Relaxed structures from a DFT study of Co on Ge's site in GeO2 (P42/mnm)

They can include metastable forms and reference structures, such as a clean host or a free molecule. Learned potentials proposed many of the starting structures, and made any amorphous part.

A periodic cell (CoGe47O96, charge -2, net moment 3 μB), relaxed in HSE06:
144
Lattice="0 8.8233 8.6103 8.8233 0 -8.6103 0 8.8233 -8.6103" pbc="T T T"
O 7.455 7.455 -14.345
O 7.974 5.271 -12.919
O 5.271 7.974 -12.919
O 7.97 9.677 -12.899
Ge 6.621 11.026 -12.912
Ge 8.815 4.412 -11.482
O 7.469 7.469 -11.479
Ge 4.412 8.815 -11.482
O 5.766 10.172 -11.477
O 7.475 11.881 -11.478
O 3.576 9.675 -10.053
O 5.27 12.376 -10.054
O 7.971 14.07 -10.053
O 7.965 5.273 -10.043
Ge 6.617 6.617 -10.047
O 5.273 7.966 -10.044
O 7.97 9.677 -10.043
Ge 6.614 11.032 -10.044
O 7.47 3.061 -8.61
Ge 4.412 4.412 -8.61
Ge 8.814 4.398 -8.61
O 5.766 5.766 -8.61
O 3.061 7.47 -8.61
O 7.473 7.473 -8.61
Ge 4.398 8.814 -8.61
O 5.766 10.172 -8.61
O 7.475 11.881 -8.61
Ge 6.65 2.173 -7.16
O 5.268 3.555 -7.176
O 3.555 5.268 -7.176
O 7.965 5.273 -7.177
Ge 6.617 6.617 -7.173
Ge 2.173 6.651 -7.161
O 5.273 7.966 -7.177
O 3.577 9.675 -7.168
O 7.97 9.677 -7.178
Ge 2.208 11.032 -7.189
Ge 6.614 11.032 -7.176
O 5.27 12.376 -7.166
O 7.971 14.07 -7.168
Ge 6.615 15.438 -7.189
O 7.927 0.897 -7.052
O 0.897 7.927 -7.052
Ge 0 8.823 -5.766
O 5.722 1.378 -5.717
O 3.058 3.058 -5.735
O 7.445 3.101 -5.717
Ge 4.412 4.412 -5.746
Ge 8.815 4.412 -5.739
O 1.378 5.722 -5.717
O 5.765 5.765 -5.735
O 3.101 7.445 -5.717
O 7.469 7.469 -5.742
Ge 4.412 8.815 -5.739
O 1.368 10.191 -5.734
O 5.766 10.172 -5.743
O 3.065 11.889 -5.746
O 7.475 11.881 -5.743
Ge 4.412 13.235 -5.74
O 5.758 14.581 -5.746
Ge 2.205 2.205 -4.296
O 5.263 3.56 -4.3
O 3.56 5.263 -4.3
O 7.974 5.271 -4.302
Ge 2.203 6.621 -4.302
Ge 6.618 6.618 -4.296
O 0.853 7.97 -4.288
O 5.271 7.974 -4.302
O 3.552 9.673 -4.308
O 7.97 9.677 -4.322
Ge 2.205 11.028 -4.315
Ge 6.621 11.026 -4.309
O 0.849 12.376 -4.308
O 5.263 12.384 -4.31
O 3.56 14.086 -4.31
Ge 6.618 15.441 -4.315
O 3.065 3.065 -2.865
Ge 4.412 4.412 -2.871
O 1.349 5.766 -2.867
O 5.758 5.758 -2.865
O 3.058 7.475 -2.867
O 7.455 7.455 -2.876
Ge 0 8.823 -2.875
Ge 4.411 8.832 -2.872
O 1.354 10.177 -2.868
O 5.722 10.202 -2.894
O 3.058 11.881 -2.875
O 7.445 11.924 -2.894
Ge 0.008 13.235 -2.872
Ge 4.412 13.235 -2.865
O 1.378 14.546 -2.894
O 5.765 14.588 -2.875
O 3.101 16.268 -2.894
O 7.927 9.72 -1.558
O 0.897 16.75 -1.558
Ge 2.209 2.209 -1.421
O 0.852 3.577 -1.442
O 3.553 5.271 -1.444
Ge 2.209 6.615 -1.434
Ge 6.615 6.615 -1.422
O 0.853 7.97 -1.433
O 5.247 7.971 -1.442
O 3.55 9.681 -1.433
Ge 2.206 11.03 -1.437
Ge 6.651 10.996 -1.45
O 0.858 12.374 -1.433
O 5.268 12.379 -1.434
O 3.555 14.091 -1.434
Ge 2.173 15.474 -1.45
Co 0 0 0
O 1.421 1.421 0
O 3.1 3.1 0
Ge 4.412 4.412 0
O 5.724 5.724 0
O 1.348 5.766 0
O 7.402 7.402 0
O 3.057 7.475 0
Ge 0 8.823 0
Ge 4.425 8.833 0
O 1.35 10.174 0
O 5.762 10.176 0
O 3.057 11.88 0
Ge 0.009 13.248 0
O 1.353 14.586 0
O 0.852 3.576 1.442
O 3.553 5.271 1.444
Ge 2.209 6.615 1.434
O 0.853 7.97 1.433
O 5.247 7.971 1.442
O 3.55 9.681 1.433
Ge 2.206 11.03 1.437
O 0.858 12.374 1.433
O 1.349 5.766 2.867
O 3.058 7.475 2.867
Ge 0 8.823 2.875
Ge 4.411 8.832 2.872
O 1.354 10.178 2.868
Ge 0.008 13.234 2.872
Ge 2.203 6.621 4.302
O 0.854 7.97 4.288
O 3.552 9.673 4.308
O 0.849 12.376 4.308
O 1.368 10.191 5.734
Ge 0 8.823 5.766

A periodic cell (CoGe47O96, net moment 1 μB), relaxed in HSE06:
144
Lattice="0 8.8233 8.6103 8.8233 0 -8.6103 0 8.8233 -8.6103" pbc="T T T"
O 7.476 7.469 -14.352
O 7.975 5.269 -12.917
Ge 6.619 6.618 -12.916
O 5.267 7.971 -12.916
O 7.97 9.677 -12.917
O 7.469 7.473 -11.479
Ge 4.41 8.822 -11.48
Ge 8.821 8.826 -11.479
O 5.763 10.175 -11.479
O 7.471 11.883 -11.479
O 7.968 5.264 -10.044
Ge 6.616 6.617 -10.045
O 5.26 7.966 -10.043
O 3.554 9.672 -10.043
O 7.969 9.678 -10.044
Ge 6.617 11.029 -10.043
O 5.266 12.381 -10.044
O 7.975 14.093 -10.043
O 7.47 3.058 -8.606
O 5.759 5.766 -8.609
O 3.051 7.463 -8.606
O 7.47 7.47 -8.611
Ge 4.405 8.817 -8.605
O 1.355 10.17 -8.609
O 5.762 10.174 -8.61
O 7.472 11.884 -8.61
O 7.476 16.292 -8.609
O 7.989 0.834 -7.175
Ge 6.617 2.206 -7.175
O 5.245 3.578 -7.175
O 3.525 5.298 -7.175
O 7.968 5.266 -7.175
Co 2.206 6.618 -7.175
Ge 6.616 6.619 -7.175
O 0.886 7.937 -7.175
O 5.267 7.97 -7.175
O 3.559 9.678 -7.175
O 7.97 9.676 -7.175
Ge 2.207 11.028 -7.175
Ge 6.617 11.029 -7.175
O 5.264 12.382 -7.175
O 7.968 14.088 -7.175
Ge 6.619 15.44 -7.175
O 5.765 1.353 -5.745
O 3.057 3.065 -5.742
O 7.47 3.058 -5.745
Ge 4.399 4.424 -5.736
O 1.361 5.773 -5.744
O 5.759 5.766 -5.742
O 3.051 7.463 -5.744
O 7.47 7.47 -5.74
Ge 0.013 8.811 -5.736
Ge 4.405 8.817 -5.745
O 1.355 10.17 -5.742
O 5.762 10.174 -5.741
O 3.058 11.882 -5.74
O 7.472 11.884 -5.741
Ge 4.411 13.235 -5.741
O 5.764 14.588 -5.74
O 3.559 0.855 -4.306
Ge 2.206 2.207 -4.305
Ge 6.617 2.206 -4.305
O 0.858 3.563 -4.307
O 5.265 3.558 -4.307
O 3.559 5.265 -4.299
O 7.968 5.264 -4.306
Ge 2.206 6.617 -4.315
Ge 6.616 6.617 -4.305
O 0.853 7.97 -4.299
O 5.26 7.966 -4.307
O 3.554 9.672 -4.307
O 7.969 9.678 -4.307
Ge 2.205 11.028 -4.305
Ge 6.617 11.029 -4.308
O 0.852 12.38 -4.306
O 5.266 12.381 -4.307
O 3.558 14.088 -4.305
Ge 2.206 15.441 -4.302
O 3.061 3.057 -2.869
Ge 0.001 4.413 -2.871
Ge 4.414 4.409 -2.869
O 1.352 5.764 -2.871
O 5.766 5.762 -2.869
O 3.059 7.471 -2.871
O 7.469 7.473 -2.871
Ge 4.41 8.822 -2.871
Ge 8.821 8.826 -2.872
O 1.351 10.178 -2.869
O 5.763 10.175 -2.871
O 3.061 11.881 -2.871
O 7.471 11.883 -2.871
Ge 0.001 13.236 -2.87
Ge 4.414 13.232 -2.872
O 1.352 14.587 -2.869
O 5.766 14.586 -2.871
O 3.059 16.294 -2.869
Ge 2.205 2.205 -1.435
O 0.852 3.556 -1.434
O 3.559 5.265 -1.435
Ge 2.206 6.618 -1.438
Ge 6.619 6.618 -1.435
O 0.853 7.97 -1.435
O 5.267 7.971 -1.434
O 3.559 9.679 -1.434
O 7.97 9.677 -1.433
Ge 2.206 11.03 -1.435
Ge 6.617 11.029 -1.435
O 0.858 12.387 -1.433
O 5.265 12.382 -1.433
O 3.559 14.088 -1.441
Ge 2.206 15.441 -1.425
O 0.853 16.794 -1.441
O 3.058 3.059 0
Ge 0.001 4.413 0.001
Ge 4.411 4.412 0
O 1.352 5.764 -0.001
O 5.764 5.765 0
O 3.059 7.471 -0.001
Ge 0 8.823 0
Ge 4.41 8.822 0.001
O 1.353 10.176 0
O 5.765 10.177 0.005
O 3.057 11.888 0.001
Ge 0.006 13.241 0.005
Ge 4.399 13.248 -0.004
O 1.361 14.596 0.004
Ge 0.013 17.634 -0.004
O 0.854 3.557 1.435
O 3.557 5.266 1.435
Ge 2.206 6.618 1.435
O 0.854 7.969 1.435
O 5.266 7.969 1.435
O 3.558 9.678 1.435
Ge 2.205 11.031 1.435
O 0.853 12.38 1.435
Ge 0.001 4.413 2.87
O 1.352 5.764 2.871
O 3.059 7.471 2.871
Ge 0 8.823 2.87
Ge 4.41 8.822 2.87
O 1.353 10.176 2.87
Ge 0.006 13.241 2.865
O 0.853 7.97 4.305
O 1.351 10.178 5.739

A periodic cell (CoGe47O96, charge -1), relaxed in HSE06:
144
Lattice="0 8.8233 8.6103 8.8233 0 -8.6103 0 8.8233 -8.6103" pbc="T T T"
O 7.463 7.47 -14.35
O 7.969 9.678 -12.923
O 7.47 7.472 -11.482
Ge 4.409 8.821 -11.48
Ge 8.821 8.826 -11.488
O 5.764 10.176 -11.481
O 7.471 11.883 -11.481
O 5.273 7.973 -10.051
O 3.561 9.685 -10.051
O 7.962 14.086 -10.051
O 7.971 5.267 -10.046
Ge 6.617 6.621 -10.046
O 7.97 9.677 -10.048
Ge 6.617 11.03 -10.038
O 5.265 12.383 -10.048
O 7.473 3.062 -8.612
Ge 4.397 4.427 -8.599
O 5.771 5.766 -8.613
O 3.064 7.476 -8.629
O 7.475 7.472 -8.611
Ge 0.015 8.809 -8.599
Ge 4.383 8.795 -8.61
O 5.76 10.172 -8.61
O 7.475 11.887 -8.61
O 7.966 0.858 -7.176
Ge 6.617 2.207 -7.176
O 5.269 3.555 -7.176
O 3.562 5.262 -7.176
O 7.972 5.269 -7.176
Co 2.206 6.618 -7.176
Ge 6.611 6.623 -7.176
O 0.85 7.974 -7.176
O 5.271 7.972 -7.176
O 3.56 9.683 -7.176
O 7.973 9.675 -7.176
Ge 2.211 11.024 -7.176
Ge 6.617 11.03 -7.176
O 5.262 12.385 -7.176
O 7.964 14.088 -7.176
Ge 6.623 15.437 -7.176
Ge 4.397 4.427 -5.753
Ge 0.015 8.809 -5.753
O 5.762 1.351 -5.74
O 3.058 3.052 -5.739
O 7.473 3.062 -5.74
O 1.348 5.76 -5.723
O 5.771 5.766 -5.739
O 3.064 7.476 -5.724
O 7.475 7.472 -5.741
Ge 4.383 8.795 -5.742
O 1.354 10.184 -5.739
O 5.76 10.172 -5.742
O 3.06 11.888 -5.741
O 7.475 11.887 -5.742
Ge 4.411 13.236 -5.739
O 5.759 14.587 -5.741
Ge 6.617 2.206 -4.305
O 5.266 3.558 -4.313
O 3.564 5.26 -4.302
O 7.971 5.267 -4.306
Ge 2.206 6.618 -4.338
Ge 6.617 6.621 -4.306
O 0.848 7.976 -4.302
O 5.273 7.973 -4.301
O 3.561 9.685 -4.301
O 7.97 9.677 -4.304
Ge 2.208 11.029 -4.306
Ge 6.617 11.03 -4.314
O 0.855 12.383 -4.306
O 5.265 12.383 -4.304
O 3.559 14.089 -4.303
O 7.962 14.086 -4.301
Ge 2.206 15.441 -4.296
Ge 6.618 15.439 -4.306
O 5.264 16.792 -4.306
O 3.06 3.059 -2.871
Ge 0.002 4.415 -2.872
Ge 4.414 4.41 -2.878
O 1.353 5.765 -2.874
O 5.765 5.764 -2.871
O 3.059 7.471 -2.874
O 7.47 7.472 -2.871
Ge 4.409 8.821 -2.872
Ge 8.821 8.827 -2.864
O 1.352 10.177 -2.871
O 5.764 10.176 -2.871
O 3.06 11.882 -2.871
O 7.471 11.883 -2.871
Ge 0.002 13.238 -2.87
Ge 4.414 13.233 -2.864
O 1.353 14.589 -2.868
O 5.765 14.587 -2.871
O 3.059 16.294 -2.868
Ge 2.208 2.206 -1.436
O 0.855 3.56 -1.436
O 3.559 5.265 -1.438
Ge 2.206 6.618 -1.446
Ge 6.618 6.616 -1.436
O 0.853 7.971 -1.438
O 5.264 7.969 -1.436
O 3.556 9.677 -1.436
O 7.969 9.678 -1.429
Ge 2.203 11.031 -1.436
Ge 6.617 11.03 -1.437
O 0.85 12.375 -1.441
O 5.266 12.381 -1.429
O 3.564 14.084 -1.44
Ge 2.206 15.441 -1.404
O 0.848 16.799 -1.44
O 1.354 1.361 -0.003
O 3.06 3.064 -0.001
Ge 0 4.412 -0.001
Ge 4.411 4.413 -0.002
O 1.353 5.765 -0.003
O 5.759 5.764 -0.001
O 3.059 7.471 -0.003
O 7.463 7.47 -0.003
Ge 0 8.823 -0.002
Ge 4.412 8.824 -0.001
O 1.351 10.172 -0.001
O 5.762 10.174 -0.001
O 3.058 11.876 -0.003
Ge 0.028 13.264 0
O 1.348 14.583 -0.018
O 0.857 3.561 1.434
O 3.556 5.268 1.434
Ge 2.206 6.618 1.434
O 0.856 7.968 1.434
O 5.263 7.967 1.434
O 3.555 9.676 1.434
Ge 2.201 11.036 1.434
O 0.852 12.376 1.434
Ge 0 4.412 2.869
O 1.353 5.765 2.872
O 3.059 7.471 2.871
Ge 0 8.823 2.871
Ge 4.412 8.824 2.869
O 1.351 10.172 2.869
Ge 0.028 13.264 2.868
O 0.853 7.971 4.307
O 3.556 9.677 4.304
Ge 2.203 11.03 4.304
O 0.85 12.375 4.309
O 1.352 10.177 5.74

A periodic cell (CoGe47O96, charge -1), relaxed in HSE06:
144
Lattice="0 8.8233 8.6103 8.8233 0 -8.6103 0 8.8233 -8.6103" pbc="T T T"
O 7.462 7.462 -14.354
Ge 8.821 8.826 -14.378
O 7.97 9.676 -12.92
Ge 8.822 4.414 -11.481
O 7.471 7.471 -11.484
Ge 4.414 8.821 -11.482
O 5.769 10.171 -11.484
O 7.475 11.878 -11.484
O 3.576 9.68 -10.051
O 5.27 12.377 -10.057
O 7.966 14.071 -10.051
O 7.967 5.27 -10.046
Ge 6.618 6.617 -10.048
O 5.271 7.967 -10.046
O 7.97 9.676 -10.049
Ge 6.616 11.031 -10.048
O 7.472 3.063 -8.611
Ge 4.412 4.411 -8.611
O 5.766 5.765 -8.611
O 3.063 7.472 -8.612
O 7.473 7.472 -8.611
Ge 4.409 8.822 -8.612
O 5.769 10.173 -8.611
O 7.474 11.878 -8.611
O 7.962 0.862 -7.155
Ge 6.638 2.185 -7.176
O 5.268 3.555 -7.177
O 3.555 5.269 -7.178
O 7.967 5.27 -7.177
Ge 2.183 6.64 -7.179
Ge 6.618 6.617 -7.175
O 0.856 7.968 -7.161
O 5.27 7.966 -7.177
O 3.577 9.681 -7.172
O 7.971 9.676 -7.174
Ge 2.214 11.036 -7.189
Ge 6.616 11.03 -7.174
O 5.271 12.376 -7.166
O 7.966 14.07 -7.172
Ge 6.611 15.433 -7.189
O 5.755 1.356 -5.737
O 3.058 3.058 -5.739
O 7.468 3.068 -5.737
Ge 4.411 4.412 -5.748
Ge 8.822 4.413 -5.741
O 1.353 5.759 -5.74
O 5.765 5.765 -5.739
O 3.064 7.47 -5.74
O 7.471 7.471 -5.739
Ge 4.414 8.822 -5.742
O 1.361 10.184 -5.743
O 5.77 10.17 -5.737
O 3.064 11.886 -5.743
O 7.476 11.877 -5.737
Ge 4.412 13.234 -5.739
O 5.76 14.583 -5.743
O 3.559 0.854 -4.306
Ge 2.205 2.204 -4.299
Ge 6.62 2.204 -4.308
O 0.855 3.56 -4.306
O 5.265 3.558 -4.309
O 3.557 5.267 -4.31
O 7.969 5.264 -4.306
Ge 2.202 6.621 -4.31
Ge 6.619 6.618 -4.299
O 0.852 7.972 -4.311
O 5.263 7.968 -4.306
O 3.56 9.678 -4.307
O 7.972 9.675 -4.301
Ge 2.205 11.028 -4.313
Ge 6.622 11.025 -4.303
O 0.855 12.382 -4.307
O 5.267 12.38 -4.303
O 3.559 14.088 -4.304
O 7.968 14.086 -4.307
Ge 6.619 15.442 -4.313
O 5.265 16.792 -4.307
O 3.063 3.063 -2.87
Ge 4.411 4.412 -2.874
O 1.347 5.77 -2.875
O 5.76 5.76 -2.87
O 3.054 7.476 -2.875
O 7.462 7.462 -2.869
Ge 0 8.824 -2.879
Ge 4.41 8.825 -2.871
O 1.352 10.175 -2.874
O 5.76 10.176 -2.873
O 3.058 11.881 -2.874
O 7.471 11.887 -2.873
Ge 0.002 13.233 -2.871
Ge 4.413 13.234 -2.865
O 1.356 14.578 -2.875
O 5.765 14.588 -2.874
O 3.068 16.291 -2.875
O 7.968 9.678 -1.451
O 0.862 16.785 -1.458
Ge 2.213 2.213 -1.424
O 0.858 3.576 -1.441
O 3.553 5.27 -1.447
Ge 2.207 6.616 -1.438
Ge 6.61 6.61 -1.424
O 0.853 7.97 -1.439
O 5.247 7.965 -1.441
O 3.553 9.68 -1.436
Ge 2.206 11.029 -1.438
Ge 6.64 11.006 -1.433
O 0.857 12.376 -1.436
O 5.269 12.378 -1.435
O 3.556 14.091 -1.435
Ge 2.185 15.461 -1.437
Co 0 0 -0.001
O 1.414 1.414 -0.001
O 3.095 3.095 -0.001
Ge -0.001 4.409 -0.001
Ge 4.412 4.411 -0.001
O 5.728 5.728 -0.001
O 1.35 5.768 -0.001
O 7.41 7.409 -0.001
O 3.055 7.474 -0.001
Ge 0 8.823 -0.001
Ge 4.415 8.824 -0.001
O 1.351 10.174 -0.001
O 5.761 10.175 -0.001
O 3.058 11.881 -0.001
Ge 0.001 13.237 -0.001
O 1.352 14.583 -0.002
O 0.857 3.575 1.438
O 3.554 5.27 1.444
Ge 2.208 6.615 1.435
O 0.853 7.97 1.436
O 5.248 7.966 1.438
O 3.553 9.68 1.434
Ge 2.206 11.029 1.435
O 0.857 12.376 1.434
O 1.348 5.768 2.872
O 3.055 7.475 2.872
Ge 0.001 8.823 2.877
Ge 4.41 8.825 2.869
O 1.352 10.175 2.871
Ge 0.002 13.233 2.869
Ge 2.204 6.619 4.306
O 0.853 7.97 4.307
O 1.361 10.184 5.741
Ge 0.003 8.821 5.765

A periodic cell (CoGe47O96, charge -2, net moment 3 μB), relaxed in HSE06:
144
Lattice="0 8.8233 8.6103 8.8233 0 -8.6103 0 8.8233 -8.6103" pbc="T T T"
Ge 8.818 8.83 -14.369
O 7.447 7.473 -14.344
O 7.964 9.683 -12.921
Ge 6.618 11.029 -12.914
O 7.474 7.47 -11.484
Ge 4.407 8.819 -11.481
O 5.765 10.177 -11.483
O 7.47 11.881 -11.483
O 5.295 7.988 -10.063
O 3.576 9.709 -10.063
O 7.972 9.675 -10.052
O 5.263 12.384 -10.052
O 7.937 14.07 -10.064
O 7.974 5.272 -10.047
Ge 6.619 6.625 -10.047
Ge 6.617 11.029 -10.038
O 3.087 7.504 -8.69
Ge 8.816 0.007 -8.596
O 7.477 3.067 -8.624
Ge 4.417 4.407 -8.594
Ge 8.821 4.41 -8.612
O 5.788 5.764 -8.619
O 7.48 7.476 -8.61
Ge 4.374 8.787 -8.619
O 5.76 10.173 -8.61
O 7.474 11.886 -8.61
O 7.921 0.902 -7.176
Ge 6.617 2.206 -7.176
O 5.313 3.511 -7.176
O 3.64 5.184 -7.174
O 7.974 5.27 -7.176
Co 2.206 6.618 -7.176
Ge 6.606 6.625 -7.176
O 5.272 7.973 -7.176
O 0.771 8.052 -7.178
O 3.56 9.684 -7.176
O 7.972 9.675 -7.176
Ge 2.213 11.019 -7.176
Ge 6.617 11.03 -7.176
O 5.262 12.385 -7.176
O 7.963 14.087 -7.176
Ge 6.628 15.434 -7.176
Ge 4.418 4.406 -5.756
O 5.757 1.346 -5.728
O 3.06 3.035 -5.733
O 7.477 3.066 -5.728
Ge 8.821 4.41 -5.741
O 1.324 5.733 -5.662
O 5.788 5.764 -5.733
O 3.094 7.502 -5.658
O 7.48 7.476 -5.742
Ge 4.376 8.787 -5.732
O 1.351 10.2 -5.734
O 5.761 10.173 -5.742
O 3.063 11.892 -5.742
O 7.474 11.887 -5.742
Ge 4.412 13.236 -5.739
O 5.755 14.584 -5.742
O 5.272 3.552 -4.31
O 3.574 5.25 -4.304
O 7.974 5.271 -4.306
Ge 2.207 6.618 -4.347
Ge 6.619 6.626 -4.305
O 0.839 7.985 -4.306
O 5.298 7.99 -4.288
O 3.577 9.71 -4.289
O 7.971 9.676 -4.301
Ge 2.213 11.031 -4.305
Ge 6.618 11.03 -4.314
O 0.859 12.386 -4.306
O 5.263 12.384 -4.3
O 3.559 14.089 -4.305
O 7.939 14.072 -4.29
Ge 2.205 15.441 -4.295
Ge 6.616 15.434 -4.305
O 5.26 16.788 -4.305
O 3.057 3.063 -2.874
Ge 0.005 4.417 -2.871
Ge 4.41 4.414 -2.881
O 1.354 5.766 -2.867
O 5.761 5.767 -2.874
O 3.059 7.471 -2.866
O 7.474 7.469 -2.868
Ge 0.002 8.822 -2.882
Ge 4.408 8.82 -2.871
O 1.355 10.173 -2.874
O 5.765 10.178 -2.869
O 3.057 11.887 -2.868
O 7.47 11.883 -2.87
Ge 0.004 13.24 -2.871
Ge 4.41 13.237 -2.86
O 1.353 14.589 -2.876
O 5.761 14.59 -2.868
O 3.058 16.294 -2.875
O 0.835 12.35 -1.453
Ge 2.213 2.208 -1.437
O 0.859 3.564 -1.437
O 3.559 5.265 -1.437
Ge 2.206 6.618 -1.447
Ge 6.616 6.611 -1.437
O 0.853 7.971 -1.437
O 5.261 7.965 -1.436
O 3.552 9.673 -1.436
O 7.963 9.684 -1.432
Ge 2.198 11.028 -1.437
Ge 6.617 11.031 -1.438
O 5.271 12.376 -1.431
O 3.573 14.075 -1.436
Ge 2.204 15.441 -1.395
O 0.838 16.81 -1.438
O 1.317 14.557 -0.084
O 1.351 1.378 -0.009
O 3.063 3.069 0
Ge 4.412 4.412 -0.003
O 1.353 5.766 -0.002
O 5.755 5.76 0
O 3.058 7.471 -0.002
O 7.446 7.473 -0.009
Ge 0 8.824 -0.003
Ge 4.414 8.827 -0.001
O 1.348 10.167 0
O 5.757 10.17 -0.014
O 3.06 11.86 -0.008
Ge 0.036 13.272 -0.01
O 0.858 3.563 1.434
O 3.555 5.269 1.434
Ge 2.206 6.618 1.434
O 0.856 7.968 1.434
O 5.261 7.966 1.434
O 3.554 9.673 1.434
Ge 2.199 11.041 1.434
O 0.851 12.375 1.434
O 1.353 5.765 2.87
O 3.058 7.471 2.87
Ge 0 8.824 2.871
Ge 4.414 8.826 2.87
O 1.348 10.167 2.868
Ge 0.038 13.273 2.877
O 0.853 7.971 4.305
O 3.552 9.673 4.305
Ge 2.199 11.028 4.305
O 0.836 12.351 4.321
Ge 0.001 8.823 5.75
O 1.354 10.174 5.742
